Calculated properties

When MoF$_{6}$* dissociation to MoF$_{5}$* + F* on CO/Mo(110) with 10.7 CO species/nm² (cell cross-section 1.12 nm^2) is calculated with RPBE//rev-vdW-DF2 (remark: it binds differently on the clean surface; the clean surface's value is doubtful), the energy of the transition state less that on the clean surface, both relative to the gas is 3.59 eV.
When NH$_{3}$* → NH$_{2}$* + H* on ethylbenzene-precovered Ru(10-15) (1.8 molecules/nm²) (1.69 nm² cell, PhEt: ethylbenzene) is calculated with optB88-vdW//rev-vdW-DF2 (remark: the same calculation in rev-vdW-DF2 missed its lab check on clean surfaces' barriers; the clean surface's cell may differ in width), the energy of the transition state less that on the clean surface, both relative to the gas is 0.56 eV.
When Ir(acac)3* → Ir(acac)2* + acac* on Si-precovered Ir(111) (7.4 Si/nm²) (1.61 nm² cell, acac: acetylacetonate) is calculated with RPBE//rev-vdW-DF2 (remark: the clean surface was searched harder than the layer; DFT didn't follow the whole path; the clean surface's value is doubtful), the energy of the transition state less that on the clean surface, both relative to the gas is -1.67 eV.
We ran r²SCAN+rVV10//rev-vdW-DF2 on the elementary step CH$_{3}$CH(CH$_{3}$)OH* ⟶ CH$_{3}$CH(CH$_{3}$)O* + H* on a Rh(111) surface precovered with hexafluoroacetylacetonate at 1.3 nm⁻² (1.57 nm² cell, hfac: hexafluoroacetylacetonate) (remark: the same calculation in rev-vdW-DF2 missed its lab check on clean surfaces' barriers; the barrier may be too high, as the path starts above the reactants' lowest state; the slab's lower magnetic state isn't used; the clean surface's cell may differ in width) and found that its energy of the transition state less that on the clean surface, both relative to the gas is -0.15 eV.